DFT results

GGA-PBEsol predicts that the band of the bend of OH bonded to Si (mixed with the symmetric Si-O stretch of OH bonded to Si; the lower in wavenumber of 2 such; one mode per cell) at the reacting site after the step O-H* + HfCl4 → O-HfCl3* + HCl on α-quartz SiO2(0001) with 9.7 geminal silanols per nm² (1.4 nm² cell) (remark: not checked against measurements; the product may have lower forms; less sure, as it couples to atoms that were held; rough, from few k-points) has an infrared intensity per cell, sum of the two in-plane polarizations of 210 km/mol.